DFT results

Calculations on Ir(CH2CHCHCH2) adsorbed on Ir(211) with rev-vdW-DF2 yield a net Bader charge on the adsorbate of -0.09 e, a work function change on adsorption (one adsorbate per 1.09 nm²) of -0.80 eV and a highest harmonic wavenumber of the adsorbate of 3083 cm-1.
Calculations on the CCHCCH2O adsorbate on Ru(10-11) with rev-vdW-DF2 yield a net Bader charge on the adsorbate of -1.23 e, a work function change on adsorption (one adsorbate per 0.93 nm²) of -0.58 eV and a highest harmonic wavenumber of the adsorbate of 3008 cm-1.
With rev-vdW-DF2, we obtain for surface-bound CHCC on silicon-terminated NbSi2(10-12) (remark: the surface itself rearranges) a net Bader charge on the adsorbate of -2.13 e, a work function change on adsorption (one adsorbate per 1.53 nm²) of -0.20 eV and a highest harmonic wavenumber of the adsorbate of 3006 cm-1.
Calculations on N2 adsorbed on TiN(111) with a full monolayer of O at the next N lattice sites and 1/3 ML H bonded to the O (undissociated, 1.08 molecules/nm²) with r2SCAN+rVV10 (remark: an idealized termination) yield a net Bader charge on the adsorbate of 0.00 e and a work function change on adsorption of 0.00 eV.
With rev-vdW-DF2, we obtain for the SiHCl2 adsorbate on Mo(111) (remark: some starts fell apart, so it may be short-lived) a net Bader charge on the adsorbate of -0.61 e, a work function change on adsorption (one adsorbate per 1.2 nm²) of 0.10 eV and a highest harmonic wavenumber of the adsorbate of 1588 cm-1.
With rev-vdW-DF2, we obtain for atomic Cl adsorbed on Al-terminated θ-CuAl2(001) precovered with 9.6 Cl per nm² (1.46 nm² of surface per periodic cell) (remark: the surface itself rearranges; an adsorbed state may be short-lived; the layer has a lower arrangement that the search missed; may include a further rebuilding of the surface) a net Bader charge on the adsorbate of -0.77 e, a work function change on adsorption of 0.09 eV and a highest harmonic wavenumber of the adsorbate of 320 cm-1.
Calculations on the CH2C(CH)O adsorbate on Ni(111) with rev-vdW-DF2 yield a net Bader charge on the adsorbate of -0.91 e, a work function change on adsorption (one adsorbate per 0.85 nm²) of -0.38 eV and a highest harmonic wavenumber of the adsorbate of 3049 cm-1.
With rev-vdW-DF2, we obtain for Rh(C2H5)F3* on Al/Rh-terminated RhAl(110) a net Bader charge on the adsorbate of -1.92 e, a work function change on adsorption (one adsorbate per 1.01 nm²) of -0.07 eV and a highest harmonic wavenumber of the adsorbate of 3015 cm-1.